* SiO2 on Si0.75Ge0.25(110) strained to Si, Si dangling bond (backed by three Si, a centre of the Pb family) near the interface, 1.0 Å into the Si0.75Ge0.25 from interface 1: hybrid DFT (HSE06) (remark: one site in one model; one charge is only metastable; this method failed its lab check on Si and SiC) Franck–Condon (vertical) charge transition level, +1 → 0, above the Si₀.₇₅Ge₀.₂₅ valence band edge 0.10 eV, E_relax after vertical transition (+1 → 0) 0.25 eV, offset ΔQ of the potential energy minima in the configuration coordinate diagram, +1/0 2.3 amu^½ Å
* V_Si near the interface of a pseudomorphic Si₀.₇₅Ge₀.₂₅ epilayer on Si(001), 3.4 Å into the Si from interface 1, at a site bonded to 4 Si: hybrid DFT (HSE06) (remark: one site in one model; one charge is only metastable; this method missed its lab check) Franck–Condon (vertical) charge transition level, +2 → +1, above the Si₀.₇₅Ge₀.₂₅ valence band edge -0.07 eV, E_relax after vertical transition (+2 → +1) 0.09 eV, Franck–Condon (vertical) charge transition level, +1 → +2, above the Si₀.₇₅Ge₀.₂₅ valence band edge -0.26 eV, E_relax after vertical transition (+1 → +2) 0.10 eV, offset ΔQ of the potential energy minima in the configuration coordinate diagram, +2/+1 2.3 amu^½ Å